Computed values

Q: What does harmonic transition-state theory on r²SCAN+rVV10//rev-vdW-DF2 give for the loss of one I atom from adsorbed HfI2 to the Hf/N-terminated HfN(100) surface, leaving HfI* and I* (remark: the same calculation in rev-vdW-DF2 missed its lab check on barriers; the saddle has no imaginary mode on a rigid slab)?
A: The log10 of the forward rate constant in s⁻¹ (200 °C) is 5.0, the log10 of the forward rate constant in s⁻¹ (300 °C) is 6.3, the log10 of the forward rate constant in s⁻¹ (400 °C) is 7.3 and the log10 of the backward rate constant in s⁻¹ (300 °C, per site at unit coverages) is 10.7.

Q: What does harmonic transition-state theory on optB88-vdW//rev-vdW-DF2 give for the reaction CCCHCC* → CCCCC* + H* on Al/Co-terminated CoAl(110) precovered with 3.3 I per nm² (0.91 nm² cell) (remark: the same calculation in rev-vdW-DF2 missed its lab check on clean surfaces' barriers)?
A: The log10 of the forward rate constant in s⁻¹ (200 °C) is -8.6, the log10 of the forward rate constant in s⁻¹ (300 °C) is -4.7, the log10 of the forward rate constant in s⁻¹ (400 °C) is -1.9 and the log10 of the backward rate constant in s⁻¹ (300 °C, per site at unit coverages) is -0.4.

Q: What does harmonic transition-state theory on rev-vdW-DF2 give for the reaction Ru(tmm)(CO)3* → Ru(CO)3* + tmm* on Ru(10-15) precovered with 8.9 CO per nm² (1.69 nm² cell, tmm: trimethylenemethane) (remark: this method missed its lab check on clean surfaces' barriers; an adsorbed state may be short-lived; the saddle has no imaginary mode on a rigid slab; may be too fast, as any rise to the separated fragments isn't counted)?
A: The log10 of the forward rate constant in s⁻¹ (200 °C) is 5.5, the log10 of the forward rate constant in s⁻¹ (300 °C) is 6.9 and the log10 of the forward rate constant in s⁻¹ (400 °C) is 7.8.

Task: estimate the harmonic transition-state theory on r²SCAN+rVV10//rev-vdW-DF2 result for H abstraction from adsorbed SiH2OC(CF3)(CHC(CF3)(O)), giving SiHOC(CF3)(CHC(CF3)(O))* + H*, on Ir(100) (remark: the same calculation in rev-vdW-DF2 missed its lab check on barriers; no saddle was found on the path).
Answer: log10 of the forward rate constant in s⁻¹ (200 °C) 11.8, log10 of the forward rate constant in s⁻¹ (300 °C) 12.2, log10 of the forward rate constant in s⁻¹ (400 °C) 12.4 and log10 of the backward rate constant in s⁻¹ (300 °C, per site at unit coverages) -0.1

Task: estimate the harmonic transition-state theory on rev-vdW-DF2 result for PH2(ads) → PH(ads) + H(ads) on Al/Cu-terminated θ-CuAl2(101) (remark: this method missed its lab check on barriers).
Answer: log10 of the forward rate constant in s⁻¹ (200 °C) 6.4, log10 of the forward rate constant in s⁻¹ (300 °C) 7.6, log10 of the forward rate constant in s⁻¹ (400 °C) 8.4 and log10 of the backward rate constant in s⁻¹ (300 °C, per site at unit coverages) 5.6

Task: estimate the harmonic transition-state theory on rev-vdW-DF2 result for the loss of one F atom from adsorbed SiFI2 to the Co/Si-terminated CoSi2(110) surface, leaving SiI2* and F* (remark: this method missed its lab check on barriers).
Answer: log10 of the forward rate constant in s⁻¹ (200 °C) 4.0, log10 of the forward rate constant in s⁻¹ (300 °C) 5.5 and log10 of the forward rate constant in s⁻¹ (400 °C) 6.5

Q: What does harmonic transition-state theory on optB88-vdW//rev-vdW-DF2 give for the reaction Ru(acac)3* → Ru(CH3C(O)CC(CH3)O)(acac)2* + H* on Al-terminated RuAl(100) precovered with 2.5 CH3 per nm² (1.61 nm² cell, acac: acetylacetonate) (remark: the same calculation in rev-vdW-DF2 missed its lab check on clean surfaces' barriers; may be too fast, as any rise to the separated fragments isn't counted)?
A: The log10 of the forward rate constant in s⁻¹ (200 °C) is -9.2, the log10 of the forward rate constant in s⁻¹ (300 °C) is -5.4 and the log10 of the forward rate constant in s⁻¹ (400 °C) is -2.8.

Task: estimate the harmonic transition-state theory on optB88-vdW//rev-vdW-DF2 result for the reaction SiHCl3* → SiHCl2* + Cl* on Si-terminated PtSi(011) (axes b < a < c) precovered with 3.8 CH3 per nm² (1.58 nm² cell) (remark: the same calculation in rev-vdW-DF2 missed its lab check on clean surfaces' barriers; the saddle is mainly another motion than the bond's breaking).
Answer: log10 of the forward rate constant in s⁻¹ (200 °C) 6.4, log10 of the forward rate constant in s⁻¹ (300 °C) 7.3, log10 of the forward rate constant in s⁻¹ (400 °C) 8.0, log10 of the backward rate constant in s⁻¹ (300 °C, per site at unit coverages) -4.2 and log10 of the reaction probability per collision from the gas (300 °C, if the layer doesn't block it) -3.6

Q: What does harmonic transition-state theory on rev-vdW-DF2 give for the surface reaction Mo(NH3)I3(ads) → Mo(NH2)I3(ads) + H(ads) on the Mo/N-terminated (001) plane of β-Mo2N (remark: this method missed its lab check on barriers; close to its periodic image, so may depend on the cell's size; only an estimate, as no saddle converged)?
A: The log10 of the forward rate constant in s⁻¹ (200 °C) is 8.9, the log10 of the forward rate constant in s⁻¹ (300 °C) is 9.5 and the log10 of the forward rate constant in s⁻¹ (400 °C) is 10.0.

Q: What does harmonic transition-state theory on optB88-vdW//rev-vdW-DF2 give for the elementary step Ni(CO)* → Ni* + CO* on the Al-terminated NiAl(100) slab (remark: the same calculation in rev-vdW-DF2 missed its lab check on barriers; the barrier may be too low, as DFT didn't follow the whole path)?
A: The log10 of the forward rate constant in s⁻¹ (200 °C) is 1.6, the log10 of the forward rate constant in s⁻¹ (300 °C) is 3.6, the log10 of the forward rate constant in s⁻¹ (400 °C) is 4.9 and the log10 of the backward rate constant in s⁻¹ (300 °C, per site at unit coverages) is 5.9.

Task: estimate the harmonic transition-state theory on r²SCAN+rVV10//rev-vdW-DF2 result for HCOOH* dissociation to CHOH* + O* on N(CH3)2/Mo(110) with 4.5 N(CH3)2 species/nm² (1.12 nm² cell) (remark: the same calculation in rev-vdW-DF2 missed its lab check on clean surfaces' barriers; the layer rearranges into a higher form than its reference, and a lower one may exist).
Answer: log10 of the forward rate constant in s⁻¹ (200 °C) 9.6, log10 of the forward rate constant in s⁻¹ (300 °C) 10.2, log10 of the forward rate constant in s⁻¹ (400 °C) 10.6 and log10 of the backward rate constant in s⁻¹ (300 °C, per site at unit coverages) -4.4

Task: estimate the harmonic transition-state theory on rev-vdW-DF2 result for the reaction NiCp(NO)* → Ni(NO)* + (Cp)* on Ni/Si-terminated NiSi(111) precovered with 2.6 H per nm² (1.16 nm² cell) (remark: this method missed its lab check on clean surfaces' barriers; DFT didn't follow the whole path; may be too fast, as any rise to the separated fragments isn't counted).
Answer: log10 of the forward rate constant in s⁻¹ (200 °C) 2.8, log10 of the forward rate constant in s⁻¹ (300 °C) 4.6, log10 of the forward rate constant in s⁻¹ (400 °C) 5.8 and log10 of the reaction probability per collision from the gas (300 °C, if the layer doesn't block it) 0.0

Q: What does harmonic transition-state theory on r²SCAN+rVV10//rev-vdW-DF2 give for Cl atom transfer from adsorbed AlCl2I to the Al-terminated Ni2Al3(10-11) surface, leaving AlClI* (remark: the same calculation in rev-vdW-DF2 missed its lab check on barriers)?
A: The log10 of the forward rate constant in s⁻¹ (200 °C) is 8.2, the log10 of the forward rate constant in s⁻¹ (300 °C) is 9.1, the log10 of the forward rate constant in s⁻¹ (400 °C) is 9.7, the log10 of the backward rate constant in s⁻¹ (300 °C, per site at unit coverages) is 9.7 and the log10 of the reaction probability per collision from the gas (300 °C) is 0.0.

Task: estimate the harmonic transition-state theory on rev-vdW-DF2 result for the surface reaction C5H5* → cyclo[CCHCHCHCH]* + H* over Rh(100) (remark: this method missed its lab check on barriers).
Answer: log10 of the forward rate constant in s⁻¹ (200 °C) 0.3, log10 of the forward rate constant in s⁻¹ (300 °C) 2.5, log10 of the forward rate constant in s⁻¹ (400 °C) 4.1 and log10 of the backward rate constant in s⁻¹ (300 °C, per site at unit coverages) 8.4

Q: What does harmonic transition-state theory on rev-vdW-DF2 give for the reaction Si3H8* → SiH3SiH2SiH2* + H* on Ru/Si-terminated CsCl-type RuSi(110) precovered with 7.2 Cl per nm² (0.97 nm² cell) (remark: this method missed its lab check on clean surfaces' barriers; the surface itself rearranges; the layer rearranges into a higher form than its reference, and a lower one may exist; it may split as it lands; the barrier may be too high, as the path starts above the reactants' lowest state; the saddle has no imaginary mode on a rigid slab; the saddle is mainly another motion than the bond's breaking)?
A: The log10 of the forward rate constant in s⁻¹ (200 °C) is 1.3, the log10 of the forward rate constant in s⁻¹ (300 °C) is 3.3 and the log10 of the forward rate constant in s⁻¹ (400 °C) is 4.7.

Task: estimate the harmonic transition-state theory on optB88-vdW//rev-vdW-DF2 result for the reaction AlH3(N(CH3)3)* → AlH3* + N(CH3)3* on Al/Sc-terminated Al3Sc(111) precovered with 5.2 I per nm² (1.16 nm² cell) (remark: the same calculation in rev-vdW-DF2 missed its lab check on clean surfaces' barriers; the layer rearranges into a higher form than its reference, and a lower one may exist; no saddle was found on the path; may be too fast, as any rise to the separated fragments isn't counted).
Answer: log10 of the forward rate constant in s⁻¹ (200 °C) 2.3, log10 of the forward rate constant in s⁻¹ (300 °C) 4.5 and log10 of the forward rate constant in s⁻¹ (400 °C) 6.0